α-cristobalite SiO$_2$(101) with 4.9 single Si-OH groups per nm², reaction O-SiMe3* + WF6 → O-WF5* + SiMe3F (inhibitor's displacement; following O-H* + SiMe3(NMe2) → O-SiMe3* + HNMe2; the grafted Si is bonded to one O of the surface), 1.63 nm² cell
functional: rev-vdW-DF2//r2SCAN+rVV10
remark: not checked against measurements; a higher saddle may lie on the way
activation barrier (from the adsorbed state): 1.98 eV
transition-state energy (relative to the separated reactants): 1.68 eV
reverse barrier (from the adsorbed products): 2.29 eV
overall barrier (largest rise from any state to a later one, desorption included): 1.98 eV

Si(100) (2×1) reconstructed surface with every dimer atom capped by one H, reaction Si-H* + Ru(tmm)(CO)3 → Si-Ru(CO)3(tmm·H)* (Ru(tmm)(CO)3 = tricarbonyl(trimethylenemethane)ruthenium), 1.18 nm² cell
functional: ωB97M-V//r2SCAN+rVV10
remark: r2SCAN+rVV10 missed its lab check on barriers; from a constrained structure, not a true saddle
activation barrier (from the adsorbed state): 1.90 eV
transition-state energy (relative to the separated reactants): 1.42 eV